c-Si, Ta(Si), charge -1, spin 1, about Td symmetry, nucleus: Si with 3 Si at 2.34 Å and 1 Ta at 2.49 Å, 2.49 Å from the atom with the most spin, mean of 4 alike
functional: DD-PBE0 on HSE06 geometries
net spin on the atom (in its Voronoi cell): 0.063 electrons